Formula & Space group & Method & V/N [Å^3/atom] \\
\hline
BaSrCu$_{2}$ & P4/mmm, tetragonal & r2SCAN & 28.2 \\